First-principles data

r²SCAN+rVV10 gives the NF3/α-Al2O3(0001) adsorption system, fluorinated surface with 15.3 bridging fluorine atoms/nm² (molecularly adsorbed at 0.73 per nm²) (remark: not checked against measurements) an adsorption energy (negative if bound) of -0.19 eV. HSE06-D3//r²SCAN+rVV10 gives bis(N,N'-diisopropylacetamidinato)iron adsorbed on α-cristobalite SiO2(101) with 4.9 single silanols per nm² (coverage 0.61 per nm², intact) (remark: the same calculation in r2SCAN+rVV10 missed its lab check) an adsorption energy (negative if bound) of -1.32 eV. ωB97M-V//r²SCAN+rVV10 gives H2O on Si(111) whose top Si atoms each carry one CH3 (molecularly adsorbed at 0.87 per nm²) (remark: not checked against measurements) an adsorption energy (negative if bound) of -0.11 eV. optB88-vdW//rev-vdW-DF2 gives PtCl2(CO)2(ads) on PtSi(011) (b < a < c setting) with outermost Si layer (remark: the same calculation in rev-vdW-DF2 missed its lab check; a pose with a barely broken bond is lower; some starts fell apart, so it may be short-lived) an adsorption energy E_ads (negative = bound) of -1.81 eV and a formation energy referenced to solid Pt and gas-phase CH4, H2O, HCl and H2 of 2.29 eV. rev-vdW-DF2 gives cyclo[C(CH2CH3)CH2CH2CHCHCH] adsorbed on Ru(10-15) (remark: this method missed its lab check) an adsorption energy E_ads (negative = bound) of -3.17 eV and a formation energy ΔE_f with respect to gaseous CH4 and H2 of 4.46 eV. HSE06-D3//r²SCAN+rVV10 gives SiH3(NMe2) adsorbed on chlorinated monoclinic HfO2(-111), with 2.3 terminal Cl and 6.9 bridging Cl per nm² (coverage 0.76 per nm², intact) (remark: not checked against measurements) an adsorption energy (negative if bound) of -0.55 eV. RPBE//rev-vdW-DF2 predicts that the CH3CHCHCCH adsorbate on Mo(321) (remark: the same calculation in rev-vdW-DF2 missed its lab check) has an adsorption energy E_ads (negative = bound) of -3.04 eV and a formation energy ΔE_f with respect to gaseous CH4 and H2 of 4.68 eV.